DFT results

In-doped 3C-SiC (F-43m) with 6.25% of the C sites substituted (3.0×10²¹ cm⁻³) (without spin-orbit coupling, periodic arrangement of neutral dopant atoms, undoped bulk r2SCAN cell dimensions) was studied in r²SCAN (remark: not checked against measurements; the valence band edge is ill-defined), where its theoretical ⟨EIB⟩ − EV of the lowest majority-spin gap impurity band equals 1.06 eV, its theoretical bottom of the lowest majority-spin impurity band in the gap, above the valence band edge equals 0.85 eV, its theoretical maximum energy of the lowest majority-spin defect band in the gap above the valence band edge equals 1.56 eV, its electron occupancy of the lowest spin-up (majority) impurity band in the gap equals 100 %, its In contribution to the lowest impurity band within the band gap, majority-spin channel equals 31 % and its weight on atoms neighboring In of the lowest majority-spin impurity band in the band gap equals 26 %.
Within r²SCAN, orthorhombic Pmc2₁ MgZnO2 with Sb at 2.6×10²¹ cm⁻³ on 12.5% of Mg sites (ordered alloy, charge-neutral dopants repeated periodically, cell at the pristine-host r2SCAN lattice, dopant site symmetry m (Cs), spin-orbit omitted) (remark: not checked against measurements; the host is distorted throughout the cell; another form is close in energy, and other methods may prefer it) is found to have a theoretical ⟨EIB⟩ − EV of the lowest majority-spin gap impurity band of 0.50 eV, a theoretical bottom of the lowest majority-spin impurity band in the gap, above the valence band edge of 0.23 eV, a theoretical maximum energy of the lowest majority-spin defect band in the gap above the valence band edge of 0.60 eV, an electron occupancy of the lowest spin-up (majority) impurity band in the gap of 100 %, a Sb contribution to the lowest impurity band within the band gap, majority-spin channel of 20 % and a weight on atoms neighboring Sb of the lowest majority-spin impurity band in the band gap of 57 %.